1. Ca3Ni4Si4N3 (I4/mmm): r2SCAN bare Drude plasma energy 2.64 eV, unscreened plasma energy (minimum over polarisation directions) 1.40 eV, lowest plasmon excitation energy 15.60 eV, solar absorptivity of the opaque material 55 %, VLT (10 nm film) 51 %, energy width ΔE of the hyperbolic window 0.00 eV
2. Pd5Ga (Cmmm): r2SCAN bare Drude plasma energy 4.91 eV, unscreened plasma energy (minimum over polarisation directions) 4.13 eV, −Re(ε)/Im(ε) at a wavelength of 633 nm 0.66, solar absorptivity of the opaque material 31 %, VLT (10 nm film) 26 %, energy width ΔE of the hyperbolic window 0.00 eV
3. MgGe2 (R-3m): r2SCAN bare Drude plasma energy 4.37 eV, unscreened plasma energy (minimum over polarisation directions) 3.74 eV, lowest plasmon excitation energy 15.74 eV, interband absorption onset energy 0.41 eV, solar absorptivity of the opaque material 53 %, VLT (10 nm film) 23 %
4. Ca4Au3Sn (Pmm2): r2SCAN bare Drude plasma energy 3.61 eV, unscreened plasma energy (minimum over polarisation directions) 2.46 eV, lowest plasmon excitation energy 7.36 eV, −Re(ε)/Im(ε) at a wavelength of 633 nm 0.25, solar absorptivity of the opaque material 42 %, VLT (10 nm film) 40 %
5. TiCoCuGa (F-43m): r2SCAN bare Drude plasma energy 2.01 eV, lowest plasmon excitation energy 15.66 eV, solar absorptivity of the opaque material 47 %, VLT (10 nm film) 30 %, average interband ε₂ between 800 and 2500 nm 39
6. Ni3PtGe4 (Pm): r2SCAN bare Drude plasma energy 4.60 eV, unscreened plasma energy (minimum over polarisation directions) 3.96 eV, lowest plasmon excitation energy 19.11 eV, solar absorptivity of the opaque material 44 %, VLT (10 nm film) 22 %, energy width ΔE of the hyperbolic window 0.00 eV
7. Ca2Ni2Zn15 (R-3m): r2SCAN bare Drude plasma energy 4.09 eV, unscreened plasma energy (minimum over polarisation directions) 3.78 eV, lowest plasmon excitation energy 11.97 eV, −Re(ε)/Im(ε) at a wavelength of 633 nm 0.57, solar absorptivity of the opaque material 28 %, VLT (10 nm film) 21 %
8. Ca4PtZn3 (Pmm2): r2SCAN bare Drude plasma energy 3.98 eV, unscreened plasma energy (minimum over polarisation directions) 2.80 eV, lowest plasmon excitation energy 10.78 eV, −Re(ε)/Im(ε) at a wavelength of 633 nm 1.0, solar absorptivity of the opaque material 32 %, VLT (10 nm film) 44 %
9. Ti3InH (Pm-3m): r2SCAN bare Drude plasma energy 2.04 eV, lowest plasmon excitation energy 6.27 eV, −Re(ε)/Im(ε) at a wavelength of 633 nm 0.08, solar absorptivity of the opaque material 43 %, VLT (10 nm film) 26 %, average interband ε₂ between 800 and 2500 nm 40
10. Mg2Ag8Sn (C2/m): r2SCAN bare Drude plasma energy 6.49 eV, unscreened plasma energy (minimum over polarisation directions) 6.08 eV, lowest plasmon excitation energy 8.03 eV, −Re(ε)/Im(ε) at a wavelength of 633 nm 1.7, solar absorptivity of the opaque material 19 %, VLT (10 nm film) 32 %
11. AuInTe (P3m1): r²SCAN+rVV10 bare Drude plasma energy 5.97 eV, unscreened plasma energy (minimum over polarisation directions) 5.91 eV, lowest plasmon excitation energy 11.74 eV, −Re(ε)/Im(ε) at a wavelength of 633 nm 0.16, solar absorptivity of the opaque material 35 %, VLT (10 nm film) 18 %
12. Ba3Au2Ga2 (Immm): r2SCAN bare Drude plasma energy 2.97 eV, unscreened plasma energy (minimum over polarisation directions) 2.48 eV, lowest plasmon excitation energy 8.28 eV, −Re(ε)/Im(ε) at a wavelength of 633 nm 0.60, solar absorptivity of the opaque material 44 %, VLT (10 nm film) 39 %
13. Ta4Mo5 (I4/mmm): r2SCAN bare Drude plasma energy 6.43 eV, unscreened plasma energy (minimum over polarisation directions) 6.08 eV, lowest plasmon excitation energy 14.73 eV, −Re(ε)/Im(ε) at a wavelength of 633 nm 0.17, solar absorptivity of the opaque material 33 %, VLT (10 nm film) 18 %
14. Gd3Zn11 (Immm): r2SCAN bare Drude plasma energy 3.81 eV, unscreened plasma energy (minimum over polarisation directions) 3.53 eV, lowest plasmon excitation energy 13.23 eV, −Re(ε)/Im(ε) at a wavelength of 633 nm 0.25, solar absorptivity of the opaque material 37 %, VLT (10 nm film) 22 %
15. ordered Sr0.25Ca0.75Pt2 (R3m): r2SCAN bare Drude plasma energy 4.57 eV, −Re(ε)/Im(ε) at a wavelength of 633 nm 0.39, solar absorptivity of the opaque material 38 %, VLT (10 nm film) 28 %, energy width ΔE of the hyperbolic window 0.00 eV, average interband ε₂ between 800 and 2500 nm 31
16. LaYPd2 (Amm2): r2SCAN bare Drude plasma energy 4.20 eV, unscreened plasma energy (minimum over polarisation directions) 3.40 eV, lowest plasmon excitation energy 11.06 eV, solar absorptivity of the opaque material 45 %, VLT (10 nm film) 32 %, energy width ΔE of the hyperbolic window 0.00 eV
17. Pd5AgAu4 (P4/mmm): r2SCAN bare Drude plasma energy 6.43 eV, unscreened plasma energy (minimum over polarisation directions) 5.71 eV, lowest plasmon excitation energy 22.44 eV, −Re(ε)/Im(ε) at a wavelength of 633 nm 0.45, solar absorptivity of the opaque material 35 %, VLT (10 nm film) 30 %
18. La12MgNi6 (Im-3): r2SCAN bare Drude plasma energy 2.23 eV, lowest plasmon excitation energy 10.59 eV, −Re(ε)/Im(ε) at a wavelength of 633 nm 0.39, solar absorptivity of the opaque material 37 %, VLT (10 nm film) 27 %, average interband ε₂ between 800 and 2500 nm 50
19. CaCoGe2 (Cmcm): r2SCAN bare Drude plasma energy 4.04 eV, unscreened plasma energy (minimum over polarisation directions) 3.10 eV, lowest plasmon excitation energy 16.19 eV, solar absorptivity of the opaque material 48 %, VLT (10 nm film) 35 %, energy width ΔE of the hyperbolic window 0.00 eV
20. TiMn2Co5 (I4/mmm): r2SCAN bare Drude plasma energy 3.30 eV, unscreened plasma energy (minimum over polarisation directions) 2.09 eV, lowest plasmon excitation energy 15.34 eV, solar absorptivity of the opaque material 42 %, VLT (10 nm film) 20 %, energy width ΔE of the hyperbolic window 0.00 eV
21. La6PtSe3S2 (C2/m): r²SCAN+rVV10 bare Drude plasma energy 2.38 eV, unscreened plasma energy (minimum over polarisation directions) 1.55 eV, lowest plasmon excitation energy 11.60 eV, −Re(ε)/Im(ε) at a wavelength of 633 nm 0.36, solar absorptivity of the opaque material 53 %, VLT (10 nm film) 75 %
22. Hf3Ru4Ge (Pmmm): r2SCAN bare Drude plasma energy 1.78 eV, unscreened plasma energy (minimum over polarisation directions) 1.53 eV, lowest plasmon excitation energy 16.22 eV, solar absorptivity of the opaque material 49 %, VLT (10 nm film) 22 %, energy width ΔE of the hyperbolic window 0.00 eV
23. Sc4GaC2As (P-6m2): r2SCAN bare Drude plasma energy 4.57 eV, unscreened plasma energy (minimum over polarisation directions) 0.20 eV, lowest plasmon excitation energy 13.33 eV, −Re(ε)/Im(ε) at a wavelength of 633 nm 0.10, solar absorptivity of the opaque material 46 %, VLT (10 nm film) 34 %
24. Ba2Au5Ga5 (Amm2): r2SCAN bare Drude plasma energy 3.19 eV, unscreened plasma energy (minimum over polarisation directions) 3.03 eV, lowest plasmon excitation energy 11.22 eV, −Re(ε)/Im(ε) at a wavelength of 633 nm 0.16, solar absorptivity of the opaque material 39 %, VLT (10 nm film) 20 %
25. La2RhIrGe2 (Pmc21): r2SCAN bare Drude plasma energy 3.00 eV, unscreened plasma energy (minimum over polarisation directions) 2.75 eV, lowest plasmon excitation energy 14.46 eV, solar absorptivity of the opaque material 45 %, VLT (10 nm film) 29 %, energy width ΔE of the hyperbolic window 0.00 eV
26. MnSn2 (I4/mcm): r2SCAN bare Drude plasma energy 3.98 eV, unscreened plasma energy (minimum over polarisation directions) 3.06 eV, lowest plasmon excitation energy 14.72 eV, −Re(ε)/Im(ε) at a wavelength of 633 nm 0.47, solar absorptivity of the opaque material 31 %, VLT (10 nm film) 15 %
27. Ti2WGe2 (P4/mbm): r2SCAN bare Drude plasma energy 2.48 eV, unscreened plasma energy (minimum over polarisation directions) 2.40 eV, lowest plasmon excitation energy 19.83 eV, solar absorptivity of the opaque material 45 %, VLT (10 nm film) 26 %, energy width ΔE of the hyperbolic window 0.00 eV
28. SrCaY2Se4 (P2/m): r²SCAN+rVV10 bare Drude plasma energy 4.32 eV, unscreened plasma energy (minimum over polarisation directions) 3.58 eV, lowest plasmon excitation energy 1.98 eV, width of the transparent window on the high-energy side of the plasmon 1.54 eV, −Re(ε)/Im(ε) at a wavelength of 633 nm 0.06, solar absorptivity of the opaque material 54 %
29. BaNi5Si3 (Cmcm): r2SCAN bare Drude plasma energy 2.82 eV, unscreened plasma energy (minimum over polarisation directions) 2.52 eV, lowest plasmon excitation energy 13.05 eV, −Re(ε)/Im(ε) at a wavelength of 633 nm 0.27, solar absorptivity of the opaque material 42 %, VLT (10 nm film) 30 %
30. Sc3PdAl2 (P4/mmm): r2SCAN bare Drude plasma energy 3.61 eV, unscreened plasma energy (minimum over polarisation directions) 3.10 eV, lowest plasmon excitation energy 13.69 eV, −Re(ε)/Im(ε) at a wavelength of 633 nm 0.10, solar absorptivity of the opaque material 43 %, VLT (10 nm film) 23 %
31. Y3PtAg2 (P-3m1): r2SCAN bare Drude plasma energy 4.20 eV, lowest plasmon excitation energy 11.79 eV, −Re(ε)/Im(ε) at a wavelength of 633 nm 0.59, solar absorptivity of the opaque material 38 %, VLT (10 nm film) 51 %, energy width ΔE of the hyperbolic window 0.00 eV
32. Cu3Au4Ga (Cmmm): r2SCAN bare Drude plasma energy 6.20 eV, unscreened plasma energy (minimum over polarisation directions) 5.40 eV, −Re(ε)/Im(ε) at a wavelength of 633 nm 0.91, solar absorptivity of the opaque material 26 %, VLT (10 nm film) 29 %, energy width ΔE of the hyperbolic window 0.00 eV